First-principles data

formula & symmetry & case & functional & remark & result \\
\hline
monoclinic As2Se3 & P21/c & Ge on Se's site, on the 4e site with 2 As neighbours at a mean 2.43 Å & HSE06 hybrid DFT & - & distance from the Ge atom to its nearest neighbour, Se (charge +2) 2.57 Å; displacement of the Ge atom from the lattice site (charge +2) 1.90 Å; distance from the Ge atom to its nearest neighbour, As (charge 0) 2.46 Å; displacement of the Ge atom from the lattice site (charge 0) 0.60 Å; distance from the Ge atom to its nearest neighbour, As (charge -1) 2.49 Å; displacement of the Ge atom from the lattice site (charge -1) 0.21 Å \\
substitutional defect Ge_Mo in an unsupported 2H-MoSe2 sheet one monolayer thick & - & - & HSE06 hybrid DFT & such sites, shapes and spins missed their lab check & distance from the Ge atom to its nearest neighbour, Se (charge +1) 2.56 Å; Bader charge of the Ge atom (charge +1) 1.03 e; distance from the Ge atom to its nearest neighbour, Se (charge 0) 2.43 Å; Bader charge of the Ge atom (charge 0) 0.97 e; net spin moment (charge -1) 1 μB; distance from the Ge atom to its nearest neighbour, Se (charge -1) 2.52 Å \\